{"formula": "(101) surface of α-cristobalite SiO2 with 4.9 Q³ silanols/nm²", "case": "band of the O-H stretch of weakly hydrogen-bonded OH bonded to Si (the higher in wavenumber of 2 such; 2 modes per cell) at the reacting site after the step Sn-O-H* + HfCl4 → Sn-O-HfCl3* + HCl (earlier: SnCl4 binds at O-H and loses Cl as HCl, then H2O replaces the grafted group's Cl with OH, releasing HCl (three times)), 1.6 nm² cell", "xc": "r2SCAN+rVV10", "remark": "not checked against measurements; the product may have lower forms", "IR intensity per cell from the dynamic dipole normal to the surface [km/mol]": 27}
{"formula": "Si(100)-p(2×2) (clean, buckled dimers)", "case": "band of the rock of CH3 bonded to Si (mixed with the antisymmetric Si-C stretch of CH3 bonded to Si; the 2nd highest in wavenumber of 3 such; one mode per cell) at the reacting site after the step SiMe3Cl → SiMe3* + Cl*, 1.2 nm² cell", "xc": "DFT-PBEsol", "remark": "not checked against measurements; the product may have lower forms; rough, from few k-points", "total in-plane IR intensity per cell (both components added) [km/mol]": 8.7}